DFT results

r²SCAN run on bixbyite In₂O₃, substitutional zinc impurity at the indium site, at the In site with 6 O neighbors (average distance 2.19 Å), spin moment 2 μB in the +1 charge state and 1 μB in the 0 charge state (remark: the same atoms are lower as another defect; such values missed their lab check) finished: effective phonon frequency ħΩ for charge state +1 in the +1/0 configuration coordinate diagram = 28 meV, reorganization energy in charge state 0, from the optimized geometry of charge state +1 = 0.37 eV, dimensionless Huang–Rhys coupling constant S for the defect relaxing in charge state 0 from its charge +1 geometry = 7.5, effective phonon frequency ħΩ for charge state 0 in the +1/0 configuration coordinate diagram = 34 meV, emission FWHM at 0 K for electron capture in charge state +1 = 0.35 eV
r²SCAN run on InGaZnO₄ (space group P2/m), missing zinc atom next to a substitutional tin impurity at the indium site, cations ordered, In site, first shell of 6 O with mean distance 2.19 Å, m_tot = 1 μB at q = 0 and 0 μB at q = -1 (remark: one charge is never the lowest (negative U); such values missed their lab check) finished: effective phonon frequency ħΩ for charge state 0 in the 0/-1 configuration coordinate diagram = 26 meV, reorganization energy in charge state -1, from the optimized geometry of charge state 0 = 0.42 eV, dimensionless Huang–Rhys coupling constant S for the defect relaxing in charge state -1 from its charge 0 geometry = 9.0, effective phonon frequency ħΩ for charge state -1 in the 0/-1 configuration coordinate diagram = 31 meV, emission FWHM at 0 K for electron capture in charge state 0 = 0.37 eV
r²SCAN run on ordered Hf₀.₅Zr₀.₅O₂ (space group Pc), substitutional strontium impurity at the hafnium site, μ_tot(q = +1) = 1 μB, μ_tot(q = 0) = 0 μB (remark: the same atoms are lower as another defect; such values missed their lab check) finished: effective phonon frequency ħΩ for charge state +1 in the +1/0 configuration coordinate diagram = 28 meV, reorganization energy in charge state 0, from the optimized geometry of charge state +1 = 1.24 eV, dimensionless Huang–Rhys coupling constant S for the defect relaxing in charge state 0 from its charge +1 geometry = 33, effective phonon frequency ħΩ for charge state 0 in the +1/0 configuration coordinate diagram = 32 meV, emission FWHM at 0 K for electron capture in charge state +1 = 0.59 eV
r²SCAN run on theta-Al₂O₃ (space group C2/m), substitutional nitrogen impurity at the oxygen site, at the O site with 3 Al neighbors (average distance 1.83 Å), spin moment 0 μB in the +3 charge state and 1 μB in the +2 charge state (remark: it has rearranged away from the named sites; the same atoms are lower as another defect; one vibration describes it poorly; one charge would lose its carrier to a band; such values missed their lab check) finished: effective phonon frequency ħΩ for charge state +3 in the +3/+2 configuration coordinate diagram = 66 meV, dimensionless Huang–Rhys coupling constant S for the defect relaxing in charge state +2 from its charge +3 geometry = 88, effective phonon frequency ħΩ for charge state +2 in the +3/+2 configuration coordinate diagram = 56 meV
r²SCAN run on monoclinic HfO₂, missing oxygen atom next to a substitutional sulfur impurity at the oxygen site, 3-fold Hf-coordinated O site (mean distance 2.08 Å) and 3-fold Hf-coordinated O site (mean distance 2.08 Å), total magnetic moment 1 μB for q = +3 and 0 μB for q = +2, metastable configuration for q = +3 (remark: it has rearranged away from the named sites; one charge is never the lowest (negative U); such values missed their lab check) finished: effective phonon frequency ħΩ for charge state +3 in the +3/+2 configuration coordinate diagram = 23 meV, reorganization energy in charge state +2, from the optimized geometry of charge state +3 = 1.07 eV, dimensionless Huang–Rhys coupling constant S for the defect relaxing in charge state +2 from its charge +3 geometry = 33, effective phonon frequency ħΩ for charge state +2 in the +3/+2 configuration coordinate diagram = 27 meV, emission FWHM at 0 K for electron capture in charge state +3 = 0.51 eV
r²SCAN run on monoclinic ZrO₂ (space group P2₁/c), substitutional strontium impurity at the zirconium site, μ_tot(q = +1) = 1 μB, μ_tot(q = 0) = 0 μB (remark: the same atoms are lower as another defect; such values missed their lab check) finished: effective phonon frequency ħΩ for charge state +1 in the +1/0 configuration coordinate diagram = 24 meV, reorganization energy in charge state 0, from the optimized geometry of charge state +1 = 1.19 eV, dimensionless Huang–Rhys coupling constant S for the defect relaxing in charge state 0 from its charge +1 geometry = 33, effective phonon frequency ħΩ for charge state 0 in the +1/0 configuration coordinate diagram = 30 meV, emission FWHM at 0 K for electron capture in charge state +1 = 0.52 eV